Computed values

Task: estimate the DFT-HSE06 result for WMo2STe3Se2 (Cm).
Answer: calculated Eg (direct) 1.717 eV